* La2Co (40-1) surface (C2/m), NSP calculation: r2SCAN+rVV10 work function 2.53 eV
* Y2Mn2Co15 (10-11) surface (R-3m): DFT (r2SCAN) work function 3.85 eV
* Ca2InN (041) surface (Cmcm): DFT (r2SCAN) work function 3.03 eV
* PrPt2Si (211) surface (Pnma): DFT (r2SCAN) work function 3.78 eV
* Y3Co2Ga9 (001) surface (Immm): DFT (r2SCAN) work function 3.70 eV
* ScVB4 (10-13) surface (P6/mmm): DFT (r2SCAN) work function 3.97 eV
* Pd7Ag2 (10-10) surface (P-31m): r2SCAN+rVV10 work function 4.71 eV
* gadolinium ditelluride (111) surface (P4/nmm): DFT (r2SCAN) work function 4.43 eV
* kagome iron monogermanide (0001) surface: DFT (r2SCAN) work function 5.05 eV
* Co7Pt3 (11-2) surface (C2/m): r2SCAN+rVV10 work function 5.15 eV
* Na2IrO3 (C2/m), (131) surface: DFT (r2SCAN) work function 3.34 eV
* SrCu2Ga (10-17) surface (R-3m): r2SCAN+rVV10 work function 3.29 eV